Calculated properties

[DD-PBE0 on HSE06 geometries] ferroelectric orthorhombic HfO2, oxygen-oxygen pair (O_i–O_i), charge +1, spin 1/2, about C1 symmetry, nucleus: O with 3 Hf at 2.07 to 2.16 Å, 2.63 Å from the atom with the most spin (remark: this charge is never the stable one; the electron may be partly the host's own): Fermi contact hyperfine coupling a_iso of ¹⁷O = -5.00 MHz, anisotropic ¹⁷O hyperfine coupling constant b (A∥ = a + 2b) = -3.47 MHz, quadrupolar coupling constant χ of oxygen-17 = 2.25 MHz, site spin magnetisation (Voronoi-cell integration) = 0.019 electrons